Computed values

crystal; symmetry; case; functional; remark; result
tantalum titanium vanadium carbide (TaTi4VC3); P3m1; -; PET-OMat-S (machine-learned potential); without LO-TO splitting; highest phonon wavenumber at q = 0 (without LO–TO splitting) 643 cm⁻¹
rubidium indium sulfide (RbInS2); I4/mcm; using the KInS2 cell parameters; r2SCAN+rVV10; -; calculated energy gap 2.75 eV
calcium strontium gallium silicide (CaSrGaSi); Amm2; -; GGA-PBEsol; -; "density of electronic states g(E) within roughly 0.2 eV on either side of the Fermi level 0.385 states/eV per atom; isotropic shear modulus μ (Hill approximation) 30.51 GPa; Young's modulus E in the Hill approximation 73.93 GPa; polarization-averaged intraband plasma energy 2.304 eV; ρ0λ averaged over transport directions 37.14 10⁻¹⁶ Ω m²; Poisson's ratio from the Hill-averaged bulk and shear moduli 0.211"
NbAs2; C2/m; -3% biaxial strain in the (100) plane; GGA-PBEsol; -; frequency of the lowest Γ-point optical mode (negative values denote imaginary frequencies) 124.9 cm⁻¹